DFT results

Crystal  Symmetry  System  Theory  Remark  Result
TaMo2ReS8  Pmm2  -0.5% biaxial strain in the (010) plane  r2SCAN+D3(BJ)  -  strain energy 0.846 meV/atom; average in-plane normal stress (+ tensile, − compressive) -1.422 GPa
CoNiSi4  R-3m  -1.5% uniaxial strain along [0001]  GFN1-xTB (tight binding)  -  strain energy 1.267 meV/atom; tension-positive uniaxial stress -2.006 GPa
Sb2OSe2  P4/nmm  -3% uniaxial strain along [100]  PBE+D3(BJ)  -  strain energy 4.627 meV/atom; tension-positive uniaxial stress -1.499 GPa
In6PAs5  P3m1  +2.4% biaxial strain in the (0001) plane  DFT (r2SCAN)  -  strain energy 11.69 meV/atom; average in-plane normal stress (+ tensile, − compressive) 2.668 GPa
HfMoN2  Imm2  -1.5% uniaxial strain along [100]  PET-OMat-S (machine-learned potential)  -  strain energy 2.680 meV/atom; tension-positive uniaxial stress -5.129 GPa
W2Mo2S3Se5  P3m1  +1.6% biaxial strain in the (0001) plane  GFN1-xTB (tight binding)  -  strain energy 5.382 meV/atom; average in-plane normal stress (+ tensile, − compressive) 2.855 GPa
InGaZnO4  R3m  -1.5% uniaxial strain along [0001], other dimensions held  PET-OMat-S (machine-learned potential)  -  strain energy 2.009 meV/atom; tension-positive uniaxial stress -3.582 GPa
SnSiO4  C2  +3% uniaxial strain along [001]  MACE-MPA-0 (machine-learned potential)  -  strain energy 2.283 meV/atom; tension-positive uniaxial stress 1.329 GPa
SnSiGe2  P3m1  +1.5% uniaxial strain along [1-100]  GFN1-xTB (tight binding)  -  strain energy 1.324 meV/atom; tension-positive uniaxial stress 1.129 GPa
Mg2PBr  R3m  -2% biaxial strain in the (11-20) plane  DFT (PBE)  -  strain energy 2.635 meV/atom; average in-plane normal stress (+ tensile, − compressive) -0.744 GPa
IrSnO4  Cmmm  +3% biaxial strain in the (100) plane, other dimensions held  MACE-MPA-0 (machine-learned potential)  -  strain energy 28.30 meV/atom; average in-plane normal stress (+ tensile, − compressive) 11.53 GPa
GeSi2C2Sn  Imm2  +1.5% biaxial strain in the (010) plane  DFT (LDA)  doubtful  strain energy 5.457 meV/atom